We ran r2SCAN+rVV10 on cubic CsBr (110) on trigonal Te (10-10) and found that its work of separation is 0.286 J/m², its minimum interfacial distance is 3.43 Å and its interface dipole Δ is -0.750 eV.
We ran r2SCAN+rVV10 on P42/mnm TiO2(101) on P63/m PrBr3(10-10) and found that its work of separation is 0.620 J/m², its minimum interfacial distance is 2.50 Å and its interface dipole Δ is -0.0673 eV.
When rhombohedral LiCoO2 (10-14) on cubic InP (110) is calculated with r2SCAN+rVV10, the work of separation is 1.01 J/m², the minimum interfacial distance is 2.22 Å and the interface dipole Δ is -0.152 eV.
We ran r2SCAN+rVV10 on tetragonal Ga2AsP (100) [zincblende (110)] on tetragonal Ca4Sb2O (001) and found that its work of separation is 0.618 J/m², its minimum interfacial distance is 2.76 Å and its interface dipole Δ is 1.03 eV.
We ran r2SCAN+rVV10 on hexagonal BeO (0001)A on rhombohedral CaSnO3 (0001) and found that its work of separation is 2.65 J/m², its minimum interfacial distance is 1.82 Å and its interface dipole Δ is 4.05 eV.
When hexagonal Ti2GaN (10-10) on hexagonal AlN (10-10) is calculated with r2SCAN+rVV10 (remark: this method failed a lab check: work of separation), the work of separation is 1.44 J/m².
When P-31c Ti6O(10-10) on F-43m BAs(110) is calculated with r2SCAN+rVV10 (remark: this method failed a lab check: work of separation), the work of separation is 3.43 J/m².
We ran r2SCAN+rVV10 on cubic Pt (111) on cubic Nb3Sn (111) and found that its work of separation is 4.91 J/m², its minimum interfacial distance is 2.57 Å and its contact potential difference Φ(film) − Φ(substrate) is 2.07 eV.
When Fd-3m Ge(111) on P-3m1 BaMg2Sb2(0001) is calculated with r2SCAN+rVV10, the work of separation is 1.07 J/m², the minimum interfacial distance is 2.69 Å and the interface dipole Δ is 0.933 eV.
We ran r2SCAN+rVV10 on P4/nmm WO3(001) on Immm CsS(101) and found that its work of separation is 0.431 J/m², its minimum interfacial distance is 2.95 Å and its interface dipole Δ is 3.50 eV.
When R-3c Al2O3(01-12) on P4/mmm K2PtCl4(001) is calculated with r2SCAN+rVV10, the work of separation is 0.354 J/m², the minimum interfacial distance is 2.51 Å and the interface dipole Δ is 3.47 eV.
We ran r2SCAN+rVV10 on cubic CaF2 (110) on monoclinic Ga2Se3 (010) and found that its work of separation is 0.793 J/m², its minimum interfacial distance is 1.89 Å and its interface dipole Δ is -1.92 eV.
We ran r2SCAN+rVV10 on hexagonal ZnO (11-20) on orthorhombic CsS (011) and found that its work of separation is 0.666 J/m², its minimum interfacial distance is 2.41 Å and its interface dipole Δ is 2.28 eV.
When P2/c InNbO4(110) on Pnma GdAlO3(100) is calculated with r2SCAN+rVV10, the work of separation is 1.66 J/m², the minimum interfacial distance is 2.15 Å and the interface dipole Δ is 0.857 eV.
We ran r2SCAN+rVV10 on orthorhombic SrZrO3 (001) on orthorhombic Bi2Al4O9 (100) and found that its work of separation is 1.05 J/m², its minimum interfacial distance is 1.86 Å and its interface dipole Δ is 1.19 eV.
When trigonal MgI2 (0001) on hexagonal CdSe (11-20), coincidence cell 4 is calculated with r2SCAN+rVV10, the work of separation is 0.160 J/m², the minimum interfacial distance is 3.71 Å and the interface dipole Δ is -0.140 eV.
When cubic GaP (110) on tetragonal Ga2AsP (100) [zincblende (110)] is calculated with r2SCAN+rVV10, the work of separation is 2.07 J/m², the minimum interfacial distance is 2.35 Å and the interface dipole Δ is 0.0269 eV.
When cubic LaMg3 (111) on tetragonal MgF2 (100), coincidence cell 4 is calculated with r2SCAN+rVV10 (remark: this method failed a lab check: work of separation), the work of separation is 0.757 J/m².
We ran r2SCAN+rVV10 on hexagonal BeO (0001)B on rhombohedral Al2O3 (01-12), coincidence cell 2 and found that its work of separation is 1.72 J/m², its minimum interfacial distance is 1.53 Å and its interface dipole Δ is -1.00 eV.
When orthorhombic GdScO3 (110) on monoclinic Te2O5 (001) is calculated with r2SCAN+rVV10, the work of separation is 1.82 J/m², the minimum interfacial distance is 2.01 Å and the interface dipole Δ is -2.16 eV.
We ran r2SCAN+rVV10 on I4/mmm Sr4P2O(001) on I-4 BAsO4(100) and found that its work of separation is 1.30 J/m², its minimum interfacial distance is 1.68 Å and its interface dipole Δ is -2.57 eV.
When cubic BaF2 (110) on cubic BAs (110) is calculated with r2SCAN+rVV10, the work of separation is 0.226 J/m², the minimum interfacial distance is 3.22 Å and the interface dipole Δ is -0.419 eV.
When cubic C (100) on trigonal SrMg2N2 (10-11) is calculated with r2SCAN+rVV10, the work of separation is 0.824 J/m², the minimum interfacial distance is 2.35 Å and the interface dipole Δ is 1.79 eV.
When hexagonal WSe2 (0001) on tetragonal MgH2 (100), coincidence cell 2 is calculated with r2SCAN+rVV10, the work of separation is 0.224 J/m², the minimum interfacial distance is 2.90 Å and the interface dipole Δ is -0.297 eV.